crystal, space group, system, experiment, functional, remark, CBM depth below vacuum [eV]
chalcopyrite ZnGeP2, I-42d, "(110) surface, 5.8 Å film", ZnGeP2 (I-42d): electron affinity = 3.5 eV, PBE+D3(BJ), -, 5.07
Ga3As2Sb(11-20) surface, P3m1, d_slab = 8.2 Å, -, r²SCAN, -, 3.95
Cs2TlFeF6(110) surface, Fm-3m, d_slab = 13.3 Å, -, GGA-PBE, -, 4.23
MoSTe, R3m, "two-dimensional crystal, 1L nanosheet", -, r2SCAN+D3(BJ), doubtful, 4.94
diamond cubic Si, Fd-3m, "(110) surface, 9.6 Å film, hydrogen-capped", -, WC, -, 3.56
HgGeBr5Cl, -, two-dimensional crystal, -, GGA-PBEsol, doubtful, 5.32
In2PSb, R3m, "(11-20) surface, 4.4 Å film", -, GGA-PBEsol, -, 3.65
cubic CaF2(311) surface, -, d_slab = 9.7 Å, -, HSE06@PBE, -, 1.26
CuZnSTe(11-20) surface, R3m, d_slab = 7.6 Å, -, r²SCAN, -, 5.27
Pb3S2Se(110) surface, I4/mmm, d_slab = 9.0 Å, -, LAK, -, 3.20
InAl4P3As2(100) surface, Imm2, d_slab = 8.0 Å, -, r²SCAN, -, 4.20
GeBiSbTe4, P21/m, "sheet, 2 layers", -, HSE06@PBE, -, 4.00
antimonselite (Sb2Se3), -, "two-dimensional crystal, 1L nanosheet", Sb2Se3 (Pnma): electron affinity = 4.15 eV, LDA, -, 4.73
SrCdF4(11-20) surface, R-3m, d_slab = 7.9 Å, -, GGA-PBEsol, -, 2.70
C, Fd-3m, "(111) surface, 14.4 Å film, hydrogen-capped", -, PBE0@PBE, -, 0.45
SnGe2S5Se, -, two-dimensional crystal, -, revPBE, doubtful, 5.36
WMoS3Se, Cm, "sheet, 2 layers", -, r2SCAN+D3(BJ), doubtful, 4.65
CaLaAlO4(100) surface, I4mm, d_slab = 3.7 Å, -, GGA-PBEsol, -, 1.50
B2NP(11-20) surface, R3m, d_slab = 7.3 Å, -, GGA-PBE, -, 4.82
InGaSe2, R3m, "two-dimensional crystal, layer count 2", -, GGA-PBE, doubtful, 4.72
NaGeI3, P2_1/m, "two-dimensional crystal, layer count 2", -, r2SCAN+rVV10, -, 3.32
CdCl2, -, sheet, -, PBEsol+D3, -, 4.04
ZrPt3SeS7, -, two-dimensional crystal, -, GGA-PBE, doubtful, 5.25
zinc-blende SnC, F-43m, "(110) surface, 7.1 Å film, hydrogen-capped", -, PBE+D3, -, 2.42
Cd2Zn3S4Te, R3m, "(11-20) surface, 8.1 Å film", -, revPBE+D3, -, 3.44
PtAsBr, P3m1, "two-dimensional crystal, 1L nanosheet", -, GGA-PBE, doubtful, 4.24
Janus SnSSe, P3m1, "two-dimensional crystal, 1L nanosheet", -, PBEsol+D3(BJ), doubtful, 5.29
PbS(11-20) surface, P6_3mc, d_slab = 6.2 Å, PbS (Fm-3m): electron affinity = 4.6 eV (300 K), GGA-PBEsol, -, 4.05
MgZnI4, P2/m, "two-dimensional crystal, layer count 2", -, r2SCAN+D3(BJ), -, 4.06
BaBiO2Cl, Cmcm, "(100) surface, 8.7 Å film", -, r²SCAN, -, 2.70
BiSbTe3, R3m, "two-dimensional crystal, layer count 2", -, HSEsol, doubtful, 4.58
Cs3K2Cl5(110) surface, P4/mmm, d_slab = 5.7 Å, -, GGA-PBE, -, 1.23